A Ga atom (neighbours O at 1.96, 1.97, 2.00 and 2.01 Å; H at 1.58 Å; nearest metal Zn at 2.93 Å; 1.58 Å from the defect) at interstitial H (charge -1; as H on metal; nearest metals Ga at 1.6 Å, In at 2.7 Å, Ga at 2.7 Å, Ga at 2.9 Å and Zn at 2.9 Å) in amorphous InGaZnO4 of low density (5.24 g/cm³) was studied in HSE06 on r²SCAN geometries (remark: such values missed their lab check; a learned potential made the glass; usually not the lowest form at this charge), where its ⁷¹Ga quadrupole coupling C_Q (eQV_zz/h) equals -30.4 MHz and its asymmetry parameter of the nuclear quadrupole interaction equals 0.73.